Computed values

| crystal | space group | case | theory | remark | static dielectric constant |
|---|---|---|---|---|---|
| KNaAl2Po3Te | C2 | - | PBEsol | doubtful | 18.2 |
| ScBiSbInO6 | R3 | at a pressure of 2 GPa | PBEsol | - | 26.6 |
| CaSiTeO6 | P-6c2 | +3% uniaxial strain along [0001] | r2SCAN | - | 9.1 |
| CsTlO2 | R-3m | -0.75% biaxial strain in the (0001) plane | r2SCAN+D3(BJ)-ATM | - | 15.5 |
| Mg2SO | Cmmm | - | PBEsol | - | 6.9 |
| Ca6SSe5 | C2/m | - | r2SCAN | - | 11.1 |
| LiCuGa2SeS3 | Cm | - | PBEsol | doubtful | 9.8 |
| aluminium vanadate | C2/m | - | PBEsol | - | 21.8 |
| Al4GeO8 | C2/m | uniaxial strain ∥ [100]: -2% | PBEsol | - | 8.9 |
| K2NiF4-type barium orthostannate | - | +2% uniaxial deformation along [110], cell otherwise fixed | r2SCAN | - | 18.9 |
| PtSiS | Pca2_1 | - | PBEsol | - | 19.5 |
| ordered KTe0.5S1.5 | Cc | constrained to the Ag2TeS3 lattice | PBEsol | - | 17.5 |